Simulation summary

compound & symmetry & system & method & remark & site spin magnetisation (Voronoi-cell integration) [electrons] \\
\hline
InGaZnO4 & P2/m & Zn on Ga's site next to Zn on Ga's site, Ga and Zn ordered in rows, charge +1, spin 3/2, about Cs symmetry, nucleus: Ga with 5 O at 1.84 to 2.15 Å, 3.97 Å from the atom with the most spin, mean of 2 alike & PBEsol on HSE06 geometries & a mean over unlike nuclei or directions & -0.003 \\